Crystal & Symmetry & System & Theory & Remark & Result \\
\hline
CoNiCuAl3 & P3m1 & +1.6% biaxial strain in the (11-20) plane, other dimensions held & DFT (PBEsol) & - & average DOS within approximately ±0.2 eV of the Fermi level 0.427 states/eV per atom; Drude plasma energy ħω_p averaged over directions 4.882 eV; orientation-averaged ρλ product 11.82 10⁻¹⁶ Ω m²; ΔE vs. the undeformed cell 7.152 meV atom⁻¹; mean biaxial stress (tension positive) 5.735 GPa \\
SrMgAu$_{2}$Zn$_{2}$ & P$\bar{3}$m1 & - & OFR2 & - & formation enthalpy -0.53 eV per atom \\
WVS3Se & P3m1 & +1.5% biaxial strain in the (0001) plane, other dimensions held & PBEsol+SOC & - & average DOS within approximately ±0.2 eV of the Fermi level 0.369 states/eV per atom; maximum site-projected spin moment 0.702 μB; max. abs. orbital moment on a single atom 0.007 μB \\
ordered GaAs$_{0.8}$Sb$_{0.2}$ & I$\bar{4}$m2 & - & DFT (PBEsol) & - & average volume per atom 23.8 A^3/atom \\
Ga$_{2}$BiSbO$_{8}$ & Cmmm & - & DFT (r2SCAN) & - & formation enthalpy -1.57 eV per atom \\
Zr$_{2}$NiSb & Amm2 & - & DFT (r2SCAN) & - & average DOS within approximately ±0.2 eV of the Fermi level 0.937 states/eV per atom; ⟨v$_{F}$⟩ 2.284 10⁵ m/s \\
hexagonal lithium peroxide & P6$_{3}$/mmc & (0001)-plane biaxial strain: +1.6% & DFT (PBEsol) & - & ΔE vs. the undeformed cell 2.229 meV atom⁻¹; mean biaxial stress (tension positive) 3.444 GPa \\
TaNb3Co4Ge4 & P-43m & - & SevenNet-0 (machine-learned potential) & - & transverse sound velocity v$_{t}$ of the polycrystalline aggregate 1.853 km/s; elastic-constant Debye temperature T$_{D}$ 248.3 K \\
SrAgSi$_{3}$ & I4mm & - & DFT (r2SCAN) & - & formation enthalpy -0.18 eV per atom \\
CuAu-ordered AlGaN2 & P-4m2 & - & DFT (PBEsol) & doubtful: two programs disagree under PBEsol & phonon thermal conductivity along the c-axis at 300 K 110.4 W m-1 K-1 \\
MgCdO2 & Pmmn & - & DFT (PBEsol) & - & formation enthalpy -1.89 eV per atom \\
tetragonal SrCuO$_{2}$ & - & - & SOGGA & - & average volume per atom 12.9 A^3/atom \\